crystal; symmetry; system; theory; remark; result
FeZn2Al4Ga2; Amm2; -; PET-OMat-S (machine-learned potential); -; compression modulus 79 GPa
SrBPO5; P3_121; -; HSE06; -; "theoretical largest Eg near the Fermi energy 7.419 eV; theoretical E_LUMO − E_HOMO 7.419 eV"
Mg14CuAl; P-6m2; neutral Al_Mg (next to 2 Cu and 10 Mg), 48-atom cell, μi = μi(pure element); LDA; doubtful: it includes the strain energy of another functional's geometry; energy of formation -0.05 eV
MgAl2TiO6; R3; -; HLE17; -; "theoretical largest Eg near the Fermi energy 3.540 eV; theoretical E_LUMO − E_HOMO 3.540 eV"
MgPb2SSe2; P3m1; neutral V_Mg, 24-site supercell; HSE06; -; "theoretical largest Eg near the Fermi energy 0.508 eV; theoretical E_LUMO − E_HOMO 0.132 eV"
Sc5ZrRh4(110) slab; P4/mmm; 4.5 Å slab; LDA; -; near-Fermi-level density of states (DOS, window half-width ≈ 0.2 eV) 0.585 states/eV per atom
Lu4Zr3TiO14; R-3m; -; PBEsol; -; theoretical E_gap 2.32 eV
In2GaAs3(110) slab; C222_1; 5.7 Å slab; r2SCAN-L; doubtful: it includes the strain energy of another functional's geometry; surface energy 0.68 J m⁻²
InGaTe3(100) slab; C2; 12.8 Å slab; MS1; doubtful: it includes the strain energy of another functional's geometry; surface energy 0.25 J m⁻²
Heusler Co2FeSi; -; In_Fe, on 1 of 8 sublattice sites; PBEsol; -; substitutional energy 1.64 eV
IrRhZn4Si2; -; slab cut parallel to the (11-20) plane, slab thickness of about 8 Å; HSE06; -; near-Fermi-level density of states (DOS, window half-width ≈ 0.2 eV) 0.201 states/eV per atom
Ta4CoAl; P4/mcc; -; optPBE-vdW; -; near-Fermi-level density of states (DOS, window half-width ≈ 0.4 eV) 0.884 states/eV per atom
IrRhZnGa(110) slab; F-43m; 4.2 Å slab; HSE06; -; theoretical E_gap 0.00 eV
Zr3MoRu2Si3; Cm; Ta substituting for Zr (site 1 of 2), 1 in 9; HSE06; -; substitutional energy 0.80 eV
Zr4RhGa; I422; neutral O interstitial, 24-atom cell, from the pure elements; PBEsol; -; energy of formation -4.50 eV
MgTaPt2; -; slab cut parallel to the (110) plane, ~12 Å thick, outermost Mg replaced by In; LDA; doubtful; near-Fermi-level density of states (DOS, window half-width ≈ 0.2 eV) 0.492 states/eV per atom
Ag2In(001) slab; I4_1/amd; 12.6 Å slab; r2SCAN; -; surface energy 0.71 J m⁻²
Mg3ZnIn; C2/m; neutral V_Mg (next to 1 In, 7 Mg and 5 Zn), 30-site supercell; r2SCAN; -; "average displacement of first-nearest-neighbor atoms away from the defect site -0.026 Å; largest host-atom relaxation distance 0.382 Å"
Y2Te3; Fddd; Zr substituting for Y (site 1 of 2), 1 in 16; HSE06; -; "theoretical largest Eg near the Fermi energy 1.018 eV; theoretical E_LUMO − E_HOMO 0.000 eV"
SrPtPd2As; C2/m; Ba substituting for Sr, 1 in 6; OFR2; doubtful: it includes the strain energy of another functional's geometry; substitutional energy 0.17 eV
orthorhombic GdTiO3; -; -; PBEsol+U+SOC; -; theoretical E_gap 0.00 eV
Zr3AlSe; Cmcm; -; HSE06; -; theoretical E_gap 0.00 eV
CsReCl6; -; (11-20) film, about 14 Å thick (on the ordered crystal's own axes), with F for the outermost Cl; r2SCAN; -; theoretical E_gap 0.00 eV
ScMnGe; P4/nmm; -; PET-OMat-S (machine-learned potential); -; formation energy per atom -0.59 eV atom⁻¹
HfWTi2O8; C222; neutral V_O (next to 1 Hf and 2 Ti), 36-site supercell; PBEsol; -; "near-Fermi-level density of states (DOS, window half-width ≈ 0.4 eV) 0.584 states/eV per atom; near-EF spin polarization 36.48 %; M_tot per cell 3.952 μB; highest spin moment of any atom 0.374 μB"
K2PdF3Cl; Amm2; neutral Cl vacancy, 28-atom cell; DD-r2SCANH; doubtful; theoretical largest Eg near the Fermi energy 5.275 eV
Nb3B2; P4/mbm; Lu substituting for Nb (6-fold site), 16.7% Lu; LDA; -; near-Fermi-level density of states (DOS, window half-width ≈ 0.4 eV) 0.501 states/eV per atom
Ti4V3C3N4; R3m; Sn_Ti (site 1 of 4), 8.33% Sn substitution; r2SCAN; -; "unit cell dimension a 2.996 Å; lattice parameter c 51.23 Å; ⟨d⟩ from the doped site to its 6 NNs 2.226 Å; ΔV_atom/V_atom 1.616 %"
Zr5Ti5Ge6; Amm2; neutral Ge_Ti (8-fold site), 32-atom cell, μi = μi(pure element); r2SCAN; -; energy of formation 2.28 eV
TiCu2Ge; P4/mmm; neutral V_Cu, 32-site supercell; HSE06; -; near-Fermi-level density of states (DOS, window half-width ≈ 0.4 eV) 0.382 states/eV per atom
KInIBr2; P1; -; PET-OMAD-S+D3(BJ) (machine-learned potential); -; formation energy per atom -1.30 eV atom⁻¹
Ga7P3As3Sb; Cm; -; HISS; -; "theoretical largest Eg near the Fermi energy 0.882 eV; theoretical E_LUMO − E_HOMO 0.882 eV"